Calculated properties

Compound & Space group & Method & Remark & Result \\
\hline
Ni$_2$CoFe$_3$Mn$_6$ & Cm & PBEsol & - & mean separation ⟨d⟩ between nickel and its 12 closest neighbors 2.435 angstrom; mean separation ⟨d⟩ between cobalt and its 12 closest neighbors 2.424 angstrom \\
CuNi$_5$Co$_4$ & Cm & PBEsol & - & mean separation ⟨d⟩ between nickel and its 12 closest neighbors 2.458 angstrom \\
Pt$_3$Ni$_5$Zr & Imm2 & r2SCAN & - & mean separation ⟨d⟩ between nickel and its 12 closest neighbors 2.654 angstrom \\
Ni$_2$Co$_4$Fe$_6$Mn$_3$ & P$\bar{1}$ & PBEsol & doubtful & mean separation ⟨d⟩ between nickel and its 12 closest neighbors 2.448 angstrom \\
Ni$_5$V & C2/m & r2SCAN & - & mean separation ⟨d⟩ between nickel and its 12 closest neighbors 2.476 angstrom \\
Au$_2$PdNi$_3$Ta$_2$ & C222 & r2SCAN & - & mean separation ⟨d⟩ between nickel and its 12 closest neighbors 2.723 angstrom \\
PdNiCo$_3$Fe$_5$ & Cm & r2SCAN & - & mean separation ⟨d⟩ between nickel and its 12 closest neighbors 2.605 angstrom; mean separation ⟨d⟩ between palladium and its 12 closest neighbors 2.637 angstrom \\
Ru$_3$NiW & Cm & r2SCAN & - & mean separation ⟨d⟩ between nickel and its 12 closest neighbors 2.667 angstrom; mean separation ⟨d⟩ between ruthenium and its 12 closest neighbors 2.673 angstrom \\
Ni$_2$FePt$_2$Si$_2$ & C2/m & r2SCAN & - & mean separation ⟨d⟩ between nickel and its 12 closest neighbors 2.606 angstrom; mean separation ⟨d⟩ between iron and its 12 closest neighbors 2.647 angstrom \\
NiCuCo$_{10}$ & Cm & r2SCAN & - & mean separation ⟨d⟩ between nickel and its 12 closest neighbors 2.475 angstrom; mean separation ⟨d⟩ between copper and its 12 closest neighbors 2.484 angstrom \\
Sc4NiPt3Pd4Zn2Cd2 & Fmm2 & r2SCAN & - & mean separation ⟨d⟩ between nickel and its 12 closest neighbors 2.826 angstrom \\
Co8Ni2Pt & C2/m & r2SCAN & - & mean separation ⟨d⟩ between nickel and its 12 closest neighbors 2.483 angstrom; mean separation ⟨d⟩ between platinum and its 12 closest neighbors 2.564 angstrom \\
Pt$_3$NiRh & Cm & r2SCAN & - & mean separation ⟨d⟩ between nickel and its 12 closest neighbors 2.715 angstrom; mean separation ⟨d⟩ between platinum and its 12 closest neighbors 2.727 angstrom \\
Fe3Ni3Pt8In2 & Fmm2 & r2SCAN & - & mean separation ⟨d⟩ between nickel and its 12 closest neighbors 2.736 angstrom \\
RuCo2Ni3Cu2 & C2/m & r2SCAN & - & mean separation ⟨d⟩ between nickel and its 12 closest neighbors 2.533 angstrom; mean separation ⟨d⟩ between cobalt and its 12 closest neighbors 2.533 angstrom \\
BiAgPdNi$_5$ & Amm2 & r2SCAN & - & mean separation ⟨d⟩ between nickel and its 12 closest neighbors 2.671 angstrom \\
V2CuNi & C2/m & r2SCAN & - & mean separation ⟨d⟩ between nickel and its 12 closest neighbors 2.564 angstrom; mean separation ⟨d⟩ between copper and its 12 closest neighbors 2.565 angstrom \\
Pt$_3$Ni$_2$Co$_2$Mn & Cm & r2SCAN & - & mean separation ⟨d⟩ between nickel and its 12 closest neighbors 2.636 angstrom; mean separation ⟨d⟩ between platinum and its 12 closest neighbors 2.655 angstrom \\
PdNiPt$_{10}$ & Cm & PBEsol & - & mean separation ⟨d⟩ between nickel and its 12 closest neighbors 2.732 angstrom; mean separation ⟨d⟩ between palladium and its 12 closest neighbors 2.747 angstrom \\